Computed values

Task: estimate the DD-RSH-CAM result for Ce on Si's site in alpha-Si3N4 [P31c] (on the 6c site with 4 N neighbours at a mean 1.74 Å) (remark: less sure for a partly filled d or f shell; a charge may not be stable; the carriers may be the host's own; not checked against measurements).
Answer: ε(2-/3-) − E_v 6.91 eV, E_c − ε(2-/3-) 0.34 eV, ε(3-/4-) − E_v 7.11 eV and E_c − ε(3-/4-) 0.14 eV

Task: estimate the r²SCAN result for Y-site Zr (ZrY) in cubic yttrium oxide [No. 206] (in its lowest form at each charge) (remark: its two charges lie on unlike sites or axes; not checked against measurements).
Answer: ε(+/0) − E_v 4.32 eV, linear pressure coefficient of ε(+1/0) − E_VBM 15 meV/GPa and rate of change with pressure of E_C − E_T for the (+1/0) level 12 meV/GPa

Task: estimate the r²SCAN result for interstitial Co in amorphous HfO₂ (mean over cells' lowest sites) (remark: not checked against measurements; a learned potential made the glass).
Answer: ε(3+/2+) − E_v 0.98 eV, ε(2+/+) − E_v 2.49 eV, ε(+/0) − E_v 3.32 eV and acceptor ionization energy (0/-) 3.47 eV

Q: What does r²SCAN give for a pair made of H at an interstitial site and O-site F (Hᵢ–F_O) in o-hafnium oxide [No. 29] (in its lowest form at each charge) (remark: the pair may not be bound; not checked against measurements)?
A: The ε(2+/0) − E_v is 2.99 eV, the linear pressure coefficient of ε(+2/0) − E_VBM is 0 meV/GPa and the rate of change with pressure of E_C − E_T for the (+2/0) level is 11 meV/GPa.

Task: estimate the dielectric-dependent range-separated hybrid r²SCAN result for Re-for-Zr substitution in a freestanding 1T-phase ZrS₂ monolayer (remark: such values missed their lab check).
Answer: ε(-/2-) − E_v 2.62 eV, E_c − ε(-/2-) 0.24 eV and defect level ε(-1/-2) with respect to the vacuum level -4.89 eV

Task: estimate the DD-RSH-CAM result for Al-site Na (NaAl) in ordered Ga₀.₁₂₅Al₀.₈₇₅N [No. 8] (an ordered alloy, on the 2a site with 4 N neighbours at a mean 1.90 Å) (remark: a lower state may be missing).
Answer: ε(-/2-) − E_v 2.50 eV and E_c − ε(-/2-) 3.49 eV

Task: estimate the HSE result for N at an interstitial site (Nᵢ) in IGZO [No. 10] (with its cations ordered, net spin 0 μB at charge +5 and 1 μB at charge +4) (remark: one charge is never the lowest (negative U); an unsure charge correction).
Answer: ε(5+/4+) − E_v 0.27 eV and E_c − ε(5+/4+) 2.75 eV

Task: estimate the r²SCAN+rVV10 result for an adsorbed Ge adatom on a free-standing single puckered layer of GeS (remark: such values missed their lab check).
Answer: ε(2+/+) − E_v -0.06 eV, E_c − ε(2+/+) 2.04 eV, defect level ε(+2/+1) with respect to the vacuum level -5.39 eV, ε(+/0) − E_v 0.58 eV, donor ionization energy (+/0) 1.40 eV and defect level ε(+1/0) with respect to the vacuum level -4.75 eV

Q: What does r²SCAN with HSE06 band edges give for As at an interstitial site (Asᵢ) in low quartz (silica) (remark: a lower state may be missing; an unsure finite-size correction; the host's gap may be too narrow)?
A: The ε(3+/2+) − E_v is 1.27 eV, the E_c − ε(3+/2+) is 6.52 eV, the ε(2+/0) − E_v is 3.06 eV, the E_c − ε(2+/0) is 4.73 eV, the ε(2-/3-) − E_v is 7.21 eV and the E_c − ε(2-/3-) is 0.59 eV.

Task: estimate the r²SCAN with HSE06 band edges result for Si-site Pd (PdSi) in β-silicon carbide (remark: less sure for a partly filled d or f shell).
Answer: ε(2+/+) − E_v 0.74 eV, E_c − ε(2+/+) 1.49 eV, ε(+/0) − E_v 1.23 eV, donor ionization energy (+/0) 1.00 eV, acceptor ionization energy (0/-) 1.75 eV and E_c − ε(0/-) 0.47 eV

Q: What does r²SCAN with HSE06 band edges give for Ba-site Ga (GaBa) in rhombohedral barium titanate [No. 160] (remark: the host's gap is unsure; this method missed its lab check)?
A: The ε(+/-) − E_v is 2.85 eV and the E_c − ε(+/-) is 1.11 eV.

Q: What does r²SCAN give for Zr-site Cr (CrZr) in monoclinic zirconia (net spin 2 μB at charge 0 and 3 μB at charge -1) (remark: this method missed its lab check)?
A: The acceptor ionization energy (0/-) is 1.21 eV and the E_c − ε(0/-) is 2.94 eV.

Task: estimate the DD-RSH-CAM result for Sc-site Ta (TaSc) in ordered Sc₀.₁₂₅Al₀.₈₇₅N [No. 8] (an ordered alloy) (remark: spin-orbit coupling matters here, and is left out; less sure for a partly filled d or f shell).
Answer: ε(2+/+) − E_v 4.15 eV, E_c − ε(2+/+) 1.86 eV, ε(+/0) − E_v 4.77 eV, donor ionization energy (+/0) 1.24 eV, acceptor ionization energy (0/-) 5.73 eV and E_c − ε(0/-) 0.28 eV

Q: What does r²SCAN give for Sn on Si's site next to interstitial Si in diamond cubic Si [Fd-3m] (net spin 1 μB at charge +1 and 0 μB at charge 0, in a metastable form at charge +1) (remark: one charge is never the lowest (negative U); it has rearranged away from the named sites; the pair isn't bound at some charges; this method missed its lab check)?
A: The ε(+/0) − E_v is 0.58 eV and the donor ionization energy (+/0) is 0.19 eV.

Task: estimate the dielectric-dependent range-separated hybrid r²SCAN result for Fe substituting for W adjacent to V_S in free-standing monolayer 2H-WS₂ (remark: such values missed their lab check).
Answer: ε(+/0) − E_v 0.67 eV, donor ionization energy (+/0) 2.26 eV, defect level ε(+1/0) with respect to the vacuum level -5.76 eV, acceptor ionization energy (0/-) 1.71 eV, E_c − ε(0/-) 1.22 eV and defect level ε(0/-1) with respect to the vacuum level -4.72 eV

Task: estimate the HSE06 + a hydrogenic model with r²SCAN's band mass result for Al at an interstitial site (Alᵢ) in ordered Ge₀.₂₅Si₀.₇₅ [No. 115] (an ordered alloy) (remark: a lower state may be missing; this method missed its lab check).
Answer: ε(+/0) − E_v 0.90 eV and donor ionization energy (+/0) 0.03 eV

Task: estimate the DD-RSH-CAM result for Cu at an interstitial site (Cuᵢ) in quartz-type germanium dioxide (remark: a lower state may be missing; less sure for a partly filled d or f shell; the host's gap may be too wide; this method missed its lab check).
Answer: ε(2+/+) − E_v 4.81 eV, E_c − ε(2+/+) 3.85 eV, ε(+/0) − E_v 8.19 eV and donor ionization energy (+/0) 0.48 eV

Q: What does rev-vdW-DF2 give for Cl_S in freestanding 1L MoS₂ (2H phase, biaxial strain ε = +4%) (remark: depends on the cell's size; a carrier spreads over the cell; such values missed their lab check)?
A: The ε(+/0) − E_v is 0.50 eV, the donor ionization energy (+/0) is 0.40 eV and the defect level ε(+1/0) with respect to the vacuum level is -5.44 eV.

Task: estimate the HSE result for Cd-site Li (LiCd) in wurtzite cadmium sulfide (remark: not checked against measurements).
Answer: ε(+/-) − E_v 0.38 eV and E_c − ε(+/-) 1.85 eV

Task: estimate the DD-RSH-CAM result for Ta at an interstitial site (Taᵢ) in α-gallium oxide (remark: a lower state may be missing; spin-orbit coupling matters here, and is left out; less sure for a partly filled d or f shell; an unsure finite-size correction; the host's gap may be too wide; this method missed its lab check).
Answer: ε(5+/3+) − E_v 4.12 eV and E_c − ε(5+/3+) 1.78 eV

Task: estimate the HSE result for Zr-site P (PZr) in ordered Hf₀.₅Zr₀.₅O₂ [No. 2] (an ordered alloy) (remark: the host's gap may be too narrow; this method missed its lab check).
Answer: ε(+/-) − E_v 3.22 eV and E_c − ε(+/-) 2.22 eV

Q: What does dielectric-dependent range-separated hybrid r²SCAN give for a single bismuth atom adsorbed on a suspended GaSe monolayer (remark: the defect holds the carrier little better than the perfect sheet does; a charge is only barely stable; such values missed their lab check)?
A: The acceptor ionization energy (0/-) is 3.65 eV, the E_c − ε(0/-) is 0.08 eV and the defect level ε(0/-1) with respect to the vacuum level is -3.14 eV.

Q: What does r²SCAN give for amorphous silicon oxycarbide with 9% C and without H, containing one interstitial Mo atom (mean over cells' lowest sites) (remark: not checked against measurements; the glass is a bond-switching model; inside a band)?
A: The ε(3+/2+) − E_v is -0.10 eV.

Task: estimate the DD-RSH-CAM result for Zn-site Si (SiZn) in zinc selenide.
Answer: ε(2+/0) − E_v 2.17 eV and E_c − ε(2+/0) 0.91 eV